{"compound": "Sn-substituted α-Ga₂O₃ (R-3c) ([Sn] = 2.6×10²¹ cm⁻³, 6.25% of Ga sites)", "system": "periodically repeated neutral dopants, lattice constants fixed at the undoped r2SCAN values, no SOC", "method": "r²SCAN", "remark": "not checked against measurements", "Fermi level referenced to the CBM in the charged, jellium-compensated undoped cell with as many conduction electrons [eV]": 1.813}
{"compound": "Zr-doped InAs (F-43m, 5.6×10²⁰ cm⁻³, 3.12% of In sites substituted)", "system": "periodic array of neutral dopants, at the undoped r2SCAN+rVV10 lattice, site symmetry 222, no spin-orbit coupling", "method": "TASK on r2SCAN geometries", "remark": "not checked against measurements; another form is close in energy, and other methods may prefer it; dopant states pin the Fermi level, so the carrier count is an estimate", "electron Fermi energy (E_F − E_c) from the unperturbed host band structure at the same carrier concentration [eV]": 0.484, "electronic density of states at E_F from the undoped band structure, rigidly filled with the same number of conduction electrons [per eV per cm³]": 1.4e+20}
{"compound": "S-doped BP (F-43m, 6.7×10²⁰ cm⁻³, 1.56% of P sites substituted)", "system": "periodically repeated neutral dopants, lattice constants fixed at the undoped r2SCAN values, no SOC", "method": "HSE06 on r2SCAN geometries", "remark": "not checked against measurements", "ε_F − ε_c [eV]": 0.194}
{"compound": "Zn₂SnO₄ (P₄₁₂₂) with 25% of the Sn sites occupied by W (3.1×10²¹ cm⁻³)", "system": "periodically repeated neutral dopants, lattice constants fixed at the undoped r2SCAN values, no SOC", "method": "r²SCAN", "remark": "not checked against measurements; dopant states pin the Fermi level, so the carrier count is an estimate", "ε_F − ε_c [eV]": 0.449}
{"compound": "wurtzite CdS (P6₃mc) in which 2.78% of the S sites hold Cl, a dopant density of 5.5×10²⁰ cm⁻³", "system": "periodically repeated neutral impurity, at the pure host's r2SCAN+rVV10 lattice constants, SOC not included", "method": "r²SCAN", "remark": "not checked against measurements", "ε_F − ε_c [eV]": 0.932}
{"compound": "Si-substituted GaSb (F-43m, Ga-site dopant fraction 6.25%, dopant concentration 1.1×10²¹ cm⁻³)", "system": "periodically repeated neutral impurity, at the pure host's r2SCAN+rVV10 lattice constants, SOC not included", "method": "HSE06 on r2SCAN geometries", "remark": "not checked against measurements", "electron Fermi energy (E_F − E_c) from the unperturbed host band structure at the same carrier concentration [eV]": 0.633, "electronic density of states at E_F from the undoped band structure, rigidly filled with the same number of conduction electrons [per eV per cm³]": 6.3e+21}
{"compound": "yttrium-doped cubic SrTiO₃ (space group Pm-3m), 6.25% Sr-site substitution, 1.0×10²¹ cm⁻³", "system": "periodically repeated neutral dopants, lattice constants fixed at the undoped r2SCAN values, no SOC", "method": "r²SCAN", "remark": "not checked against measurements; forms that distort the whole host were lower", "Fermi level referenced to the CBM in the charged, jellium-compensated undoped cell with as many conduction electrons [eV]": 0.153}
{"compound": "HfS₂:Br (space group P-3m1) with Br substituting 5.56% of S, [Br_S] = 1.7×10²¹ cm⁻³", "system": "bulk layered compound, periodic impurities in the neutral charge state, lattice vectors from r2SCAN+rVV10 before doping, SOC off", "method": "r2SCAN on r2SCAN+rVV10 geometries", "remark": "not checked against measurements", "Fermi level referenced to the CBM in the charged, jellium-compensated undoped cell with as many conduction electrons [eV]": 0.185}
{"compound": "P-doped Si₃Ge (P-4m2, 1.04% of Si sites substituted, 3.8×10²⁰ cm⁻³)", "system": "ordered alloy, periodic array of neutral dopants, site next to 4 Si, undoped r2SCAN lattice, site symmetry -42m, no SOC", "method": "TASK on r2SCAN geometries", "remark": "not checked against measurements; another form is close in energy, and other methods may prefer it", "electron Fermi energy (E_F − E_c) from the unperturbed host band structure at the same carrier concentration [eV]": 0.347, "electronic density of states at E_F from the undoped band structure, rigidly filled with the same number of conduction electrons [per eV per cm³]": 2.8e+21}
{"compound": "CdTe (F-43m) with Br on 3.12% of the Te sites (4.5×10²⁰ cm⁻³)", "system": "periodic array of neutral dopants, at the undoped r2SCAN+rVV10 lattice, no spin-orbit coupling", "method": "LAK on r2SCAN geometries", "remark": "not checked against measurements", "electron Fermi energy (E_F − E_c) from the unperturbed host band structure at the same carrier concentration [eV]": 0.967, "electronic density of states at E_F from the undoped band structure, rigidly filled with the same number of conduction electrons [per eV per cm³]": 2e+21}
{"compound": "tantalum-doped cubic SrTiO₃ (space group Pm-3m), 12.5% Ti-site substitution, 2.1×10²¹ cm⁻³", "system": "periodically repeated neutral dopants, lattice constants fixed at the undoped r2SCAN values, no SOC", "method": "LAK on r2SCAN geometries", "remark": "not checked against measurements; forms that distort the whole host were lower", "electron Fermi energy (E_F − E_c) from the unperturbed host band structure at the same carrier concentration [eV]": 0.214, "electronic density of states at E_F from the undoped band structure, rigidly filled with the same number of conduction electrons [per eV per cm³]": 1.7e+22}
{"compound": "Nb-doped MgZnO₂ (Pmc2₁) with 3.12% of the Mg sites replaced by Nb (6.6×10²⁰ cm⁻³)", "system": "ordered alloy, neutral dopants in a periodic supercell, undoped r2SCAN lattice parameters, without SOC", "method": "r²SCAN", "remark": "not checked against measurements", "electron Fermi energy (E_F − E_c) from the unperturbed host band structure at the same carrier concentration [eV]": 0.752, "electronic density of states at E_F from the undoped band structure, rigidly filled with the same number of conduction electrons [per eV per cm³]": 1.6e+21}
{"compound": "Se-substituted BAs (F-43m, As-site dopant fraction 6.25%, dopant concentration 2.3×10²¹ cm⁻³)", "system": "periodically repeated neutral dopants, lattice constants fixed at the undoped r2SCAN values, no SOC", "method": "LAK on r2SCAN geometries", "remark": "not checked against measurements", "Fermi level referenced to the CBM in the charged, jellium-compensated undoped cell with as many conduction electrons [eV]": 0.437}
{"compound": "MgZnO₂ (Pmc2₁) with 12.5% In substitution for Zn (2.6×10²¹ cm⁻³)", "system": "ordered alloy, neutral dopants in a periodic supercell, undoped r2SCAN lattice parameters, without SOC", "method": "r²SCAN", "remark": "not checked against measurements; the Fermi level is uncertain", "ε_F − ε_c [eV]": 1.408}
{"compound": "Ta-doped InGaZnO₄ (R3m, 4% of In sites, 4.9×10²⁰ cm⁻³)", "system": "crystalline, separate Ga and Zn layers, periodic dopants (q = 0), undoped r2SCAN cell, w/o SOC", "method": "TASK on r2SCAN geometries", "remark": "not checked against measurements", "Fermi level referenced to the CBM in the charged, jellium-compensated undoped cell with as many conduction electrons [eV]": 1.061}
{"compound": "wurtzite CdSe (P63mc) with Cl on 6.25% of the Se sites (1.1×10²¹ cm⁻³)", "system": "periodic array of neutral dopants, at the undoped r2SCAN+rVV10 lattice, no spin-orbit coupling", "method": "r²SCAN", "remark": "not checked against measurements", "ε_F − ε_c [eV]": 1.416}
{"compound": "α-Ga2O3 (R-3c) with Si on 3.12% of the Ga sites (1.3×10²¹ cm⁻³)", "system": "periodic array of neutral dopants, at the undoped r2SCAN lattice, no spin-orbit coupling", "method": "HSE06 on r2SCAN geometries", "remark": "not checked against measurements", "electron Fermi energy (E_F − E_c) from the unperturbed host band structure at the same carrier concentration [eV]": 1.294, "electronic density of states at E_F from the undoped band structure, rigidly filled with the same number of conduction electrons [per eV per cm³]": 1.9e+21}
{"compound": "In:CdSe in the wurtzite (P6₃mc) phase at [In] = 1.1×10²¹ cm⁻³ (6.25% of the Cd sites)", "system": "periodically repeated neutral impurity, at the pure host's r2SCAN+rVV10 lattice constants, SOC not included", "method": "TASK on r2SCAN geometries", "remark": "not checked against measurements", "electron Fermi energy (E_F − E_c) from the unperturbed host band structure at the same carrier concentration [eV]": 1.351, "electronic density of states at E_F from the undoped band structure, rigidly filled with the same number of conduction electrons [per eV per cm³]": 2.2e+21}
{"compound": "MgZnO₂ (Pmc2₁) with 12.5% Nb substitution for Mg (2.6×10²¹ cm⁻³)", "system": "ordered alloy, neutral dopants in a periodic supercell, undoped r2SCAN lattice parameters, without SOC", "method": "r²SCAN", "remark": "not checked against measurements", "electron Fermi energy (E_F − E_c) from the unperturbed host band structure at the same carrier concentration [eV]": 1.563, "electronic density of states at E_F from the undoped band structure, rigidly filled with the same number of conduction electrons [per eV per cm³]": 3.4e+21}
{"compound": "crystalline GaAlAs₂ (P-4m2) with 6.8×10²⁰ cm⁻³ of S impurities at 3.12% As-site occupancy", "system": "ordered alloy, neutral dopants in a periodic supercell, undoped r2SCAN lattice parameters, without SOC", "method": "HSE06 on r2SCAN geometries", "remark": "not checked against measurements; the sampled k-points may miss some valleys", "ε_F − ε_c [eV]": 0.423}
{"compound": "β-Ga₂O₃ (space group C2/m) doped with 6.3×10²⁰ cm⁻³ Ce substituting for 1.67% of the Ga", "system": "neutral dopants periodically arranged on sites with 6-fold oxygen coordination, undoped lattice constants from r2SCAN, SOC omitted", "method": "TASK on r2SCAN geometries", "remark": "not checked against measurements; dopant states pin the Fermi level, so the carrier count is an estimate", "ε_F − ε_c [eV]": 0.323}
{"compound": "Br:CdS in the wurtzite (P6₃mc) phase at [Br] = 1.2×10²¹ cm⁻³ (6.25% of the S sites)", "system": "periodically repeated neutral impurity, at the pure host's r2SCAN+rVV10 lattice constants, SOC not included", "method": "LAK on r2SCAN geometries", "remark": "not checked against measurements", "Fermi level referenced to the CBM in the charged, jellium-compensated undoped cell with as many conduction electrons [eV]": 1.286}
{"compound": "cubic SrTiO3 (Pm-3m) with Nb on 12.5% of the Ti sites (2.1×10²¹ cm⁻³)", "system": "periodic array of neutral dopants, at the undoped r2SCAN lattice, no spin-orbit coupling", "method": "TASK on r2SCAN geometries", "remark": "not checked against measurements; forms that distort the whole host were lower", "electron Fermi energy (E_F − E_c) from the unperturbed host band structure at the same carrier concentration [eV]": 0.203, "electronic density of states at E_F from the undoped band structure, rigidly filled with the same number of conduction electrons [per eV per cm³]": 1.7e+22}
{"compound": "P63mc ZnO containing 1.2×10²¹ cm⁻³ of Ge_Zn substitutional defects (2.78% of Zn sites)", "system": "periodic doping, neutral charge state, lattice vectors held at pristine r2SCAN values, 3m symmetry at the dopant, SOC off", "method": "TASK on r2SCAN geometries", "remark": "not checked against measurements; another form is close in energy, and other methods may prefer it; the Fermi level is uncertain", "ε_F − ε_c [eV]": 1.624}
{"compound": "2H-WSe₂ (P63/mmc) containing 2.0×10²¹ cm⁻³ substitutional Cl_Se defects (6.25% of Se sites)", "system": "bulk layered compound, periodic impurities in the neutral charge state, lattice vectors from r2SCAN+rVV10 before doping, SOC off", "method": "r2SCAN on r2SCAN+rVV10 geometries", "remark": "not checked against measurements; the sampled k-points may miss some valleys", "Fermi level referenced to the CBM in the charged, jellium-compensated undoped cell with as many conduction electrons [eV]": 0.291}
{"compound": "Br-doped ZnTe (F-43m, 5.6×10²⁰ cm⁻³, 3.12% of Te sites substituted)", "system": "periodically repeated neutral impurity, at the pure host's r2SCAN+rVV10 lattice constants, SOC not included", "method": "LAK on r2SCAN geometries", "remark": "not checked against measurements; the sampled k-points may miss some valleys", "Fermi level referenced to the CBM in the charged, jellium-compensated undoped cell with as many conduction electrons [eV]": 0.482}
{"compound": "Te-substituted AlP (F-43m, P-site dopant fraction 6.25%, dopant concentration 1.5×10²¹ cm⁻³)", "system": "periodically repeated neutral dopants, lattice constants fixed at the undoped r2SCAN values, no SOC", "method": "HSE06 on r2SCAN geometries", "remark": "not checked against measurements", "Fermi level referenced to the CBM in the charged, jellium-compensated undoped cell with as many conduction electrons [eV]": 0.548}
{"compound": "InGaZnO4 (R3m) with Re on 11.1% of the In sites (1.4×10²¹ cm⁻³)", "system": "crystal with Ga and Zn in separate layers, periodic array of neutral dopants, at the undoped r2SCAN lattice, no spin-orbit coupling", "method": "LAK on r2SCAN geometries", "remark": "not checked against measurements", "electron Fermi energy (E_F − E_c) from the unperturbed host band structure at the same carrier concentration [eV]": 1.309, "electronic density of states at E_F from the undoped band structure, rigidly filled with the same number of conduction electrons [per eV per cm³]": 2.1e+21}
{"compound": "crystalline InAlP₂ (P-4m2) with 6.8×10²⁰ cm⁻³ of Si impurities at 6.25% In-site occupancy", "system": "ordered alloy, neutral dopants in a periodic supercell, undoped r2SCAN lattice parameters, without SOC", "method": "HSE06 on r2SCAN geometries", "remark": "not checked against measurements", "electron Fermi energy (E_F − E_c) from the unperturbed host band structure at the same carrier concentration [eV]": 0.297, "electronic density of states at E_F from the undoped band structure, rigidly filled with the same number of conduction electrons [per eV per cm³]": 4.6e+21}
{"compound": "InAlP₂:S (space group P-4m2) with S substituting 3.12% of P, [S_P] = 6.8×10²⁰ cm⁻³", "system": "ordered alloy, neutral dopants in a periodic supercell, undoped r2SCAN lattice parameters, without SOC", "method": "TASK on r2SCAN geometries", "remark": "not checked against measurements; the sampled k-points may miss some valleys", "Fermi level referenced to the CBM in the charged, jellium-compensated undoped cell with as many conduction electrons [eV]": 0.170}
{"compound": "oxygen-doped cubic BN (space group F-43m), 1.56% N-site substitution, 1.3×10²¹ cm⁻³", "system": "periodically repeated neutral dopants, lattice constants fixed at the undoped r2SCAN values, no SOC", "method": "LAK on r2SCAN geometries", "remark": "not checked against measurements", "Fermi level referenced to the CBM in the charged, jellium-compensated undoped cell with as many conduction electrons [eV]": 0.468}
{"compound": "cubic ZnS (F-43m) with Al on 3.12% of the Zn sites (8.0×10²⁰ cm⁻³)", "system": "periodic array of neutral dopants, at the undoped r2SCAN lattice, no spin-orbit coupling", "method": "r²SCAN", "remark": "not checked against measurements; the Fermi level is uncertain; the sampled k-points may miss some valleys", "ε_F − ε_c [eV]": 1.004}